* amorphous In-Ga-Zn oxide (In:Ga:Zn = 2:1:3), O atom (bonded to 1 In, 1 Ga and 1 Zn at 1.84 to 2.18 Å), defect-free, quenched sample 7: HSE06 on r2SCAN geometries (remark: such values missed their lab check; a learned potential made the glass) quadrupole coupling C_Q of ¹⁷O -4.40 MHz
* amorphous oxide of In and Zn in the atomic ratio 2:1, O atom (bonded to 3 In and 1 Zn; 3.95 Å from the defect) at an O vacancy holding two H (charge +2; as one H on metal and a hydroxyl; the missing O was bonded to 4 In; nearest metals In at 2.1 Å, In at 2.3 Å, In at 2.3 Å, In at 2.7 Å and Zn at 3.7 Å): r²SCAN (remark: such values missed their lab check; a learned potential made the glass) quadrupole coupling C_Q of ¹⁷O 3.13 MHz, field-gradient asymmetry η 0.81
* amorphous oxide of In and Zn in the atomic ratio 1:1, O atom (bonded to 3 In and 1 Zn; 3.03 Å from the defect) at an O vacancy (charge +2; the missing O was bonded to 2 In and 2 Zn; nearest metals Zn at 2.1 Å, In at 2.3 Å, Zn at 2.5 Å, In at 3.0 Å and In at 3.6 Å): HSE06 on r2SCAN geometries (remark: such values missed their lab check; a learned potential made the glass; includes a lasting rearrangement of the glass) quadrupole coupling C_Q of ¹⁷O 2.16 MHz
* In-Ga-Zn oxide (amorphous, 3:1:1 metal atomic ratio), O atom (bonded to 1 In and 2 Zn; 3.73 Å from the defect) at interstitial H (charge +1; as a hydroxyl; nearest metals Zn at 2.4 Å, Zn at 2.4 Å, In at 2.7 Å, In at 2.9 Å and Ga at 3.0 Å): HSE06 on r2SCAN geometries (remark: such values missed their lab check; a learned potential made the glass) quadrupole coupling C_Q of ¹⁷O 5.67 MHz